Simulation summary

tetragonal Cs3 O4 Os1 (I4/mmm); PBEsol+SOC; net magnetic moment μ 0.12 μB per atom
Mn2Cu9Sb (P4/mmm); LDA; net magnetic moment μ 0.67 μB per atom
tetragonal Co1 Ir3 (I4/mmm), uniaxial [001] strain of -2%; GGA-PBEsol; net magnetic moment μ 0.32 μB per atom
hexagonal Fe1 H3 Na1 (P6_3/mmc), magnetic configuration: parallel; GGA-PBEsol; net magnetic moment μ 0.35 μB per atom
tetragonal Cu12 Fe1 In3 (P4/mmm), in the FePt12In3 lattice; HSE; net magnetic moment μ 0.20 μB per atom
tetragonal Bi1 Cu1 Fe1 (P4/nmm), uniaxial [001] strain of -0.8%; LDA; net magnetic moment μ 0.75 μB per atom
cubic Cr1 O6 Sr2 Ta1 (Fm-3m), ferromagnetic; LAK; net magnetic moment μ 0.30 μB per atom
rhombohedral Fe2 Pd3 Rh2 (R3m); GGA-PBEsol; net magnetic moment μ 0.94 μB per atom